First-principles data

GW (G0W0 from PBE) gives monoclinic Ga4Al2P5As in Cm a theoretical bandgap energy of 2.11 eV.
SevenNet-l3i5 (machine-learned potential) gives YNbO2Se2 in P-4m2 (remark: doubtful: it relaxed to a cell whose proportions differ from the given one's by over 8%) a lowest ω_opt(Γ) (< 0 if imaginary) of -70.91 cm^-1.